r²SCAN+rVV10 gives rhombohedral P (at T = 600 K) an ω at 50% κph accumulation of 145 cm^-1 and an ω at 90% κph accumulation of 243 cm^-1.
r²SCAN predicts that the barium strontium germanide BaSr3Ge2 (Pmc21) (at T = 600 K) has an ω at 50% κph accumulation of 32 cm^-1 and an ω at 90% κph accumulation of 108 cm^-1.
r²SCAN gives KAgP2O6 (P21/c) (at T = 300 K) an ω at 50% κph accumulation of 40 cm^-1 and an ω at 90% κph accumulation of 690 cm^-1.
r²SCAN gives the scandium indium fluoride ScInF6 (R-3) (at T = 300 K) an ω at 50% κph accumulation of 60 cm^-1 and an ω at 90% κph accumulation of 234 cm^-1.
r²SCAN+rVV10 gives the barium lanthanum sulfide Ba3LaS4 (P2/c) (at T = 300 K) an ω at 50% κph accumulation of 50 cm^-1 and an ω at 90% κph accumulation of 71 cm^-1.
r²SCAN gives Sr4RhTaO8 (Cmmm) (at 300 K) an ω at 50% κph accumulation of 71 cm^-1 and an ω at 90% κph accumulation of 417 cm^-1.
r²SCAN+rVV10 gives BiSb3Te6 (Cm) (at 300 K) an ω at 50% κph accumulation of 25 cm^-1 and an ω at 90% κph accumulation of 83 cm^-1.
r²SCAN+U+rVV10 predicts that O1-NiO2 (at T = 300 K) has an ω at 50% κph accumulation of 170 cm^-1 and an ω at 90% κph accumulation of 320 cm^-1.
r²SCAN predicts that BaBOF3 (P21/c) (at T = 600 K) has an ω at 50% κph accumulation of 108 cm^-1 and an ω at 90% κph accumulation of 765 cm^-1.
r²SCAN predicts that C11b MoGe2 (at T = 300 K) has an ω at 50% κph accumulation of 143 cm^-1 and an ω at 90% κph accumulation of 205 cm^-1.
r²SCAN gives Ca2ZnN2 (I4/mmm) (at 300 K) an ω at 50% κph accumulation of 101 cm^-1 and an ω at 90% κph accumulation of 238 cm^-1.
r²SCAN gives PtSi3P2 (P1) (at T = 300 K) an ω at 50% κph accumulation of 57 cm^-1 and an ω at 90% κph accumulation of 102 cm^-1.
r²SCAN+rVV10 gives HfGeS3 (Pnma) (at 600 K) an ω at 50% κph accumulation of 56 cm^-1 and an ω at 90% κph accumulation of 116 cm^-1.
r²SCAN predicts that the magnesium zirconium oxide MgZr2O5 (Cmcm) (at T = 600 K) has an ω at 50% κph accumulation of 60 cm^-1 and an ω at 90% κph accumulation of 243 cm^-1.
r²SCAN predicts that the indium gallium nitride InGa3N4 (P3m1) (at T = 300 K) has an ω at 50% κph accumulation of 99 cm^-1 and an ω at 90% κph accumulation of 197 cm^-1.
r²SCAN gives CsCl-type NiAl (at T = 300 K) an ω at 50% κph accumulation of 105 cm^-1 and an ω at 90% κph accumulation of 168 cm^-1.
r²SCAN+U gives MnPtAsO6 (C2/c) (at T = 600 K) an ω at 50% κph accumulation of 80 cm^-1 and an ω at 90% κph accumulation of 189 cm^-1.
r²SCAN predicts that the potassium lithium sulfide KLiS (P4/nmm) (at T = 600 K) has an ω at 50% κph accumulation of 63 cm^-1 and an ω at 90% κph accumulation of 172 cm^-1.
r²SCAN+rVV10 gives AgAlSiTe4 (I-4) (at T = 300 K) an ω at 50% κph accumulation of 27 cm^-1 and an ω at 90% κph accumulation of 62 cm^-1.
r²SCAN predicts that SrAg2P4O12 (P4/nbm) (at T = 300 K) has an ω at 50% κph accumulation of 70 cm^-1 and an ω at 90% κph accumulation of 489 cm^-1.
r²SCAN gives the copper mercury indium sulfide CuHg2InS4 (Pmn21) (at T = 300 K) an ω at 50% κph accumulation of 25 cm^-1 and an ω at 90% κph accumulation of 95 cm^-1.
r²SCAN gives the lutetium bismuth oxide Lu3BiO3 (C2/m) (at T = 300 K) an ω at 50% κph accumulation of 49 cm^-1 and an ω at 90% κph accumulation of 173 cm^-1.
r²SCAN+U gives ZnFe(CO3)2 (P-1) (at T = 300 K) an ω at 50% κph accumulation of 88 cm^-1 and an ω at 90% κph accumulation of 235 cm^-1.
r²SCAN predicts that BaB2S6 (Cmce) (at 300 K) has an ω at 50% κph accumulation of 52 cm^-1 and an ω at 90% κph accumulation of 224 cm^-1.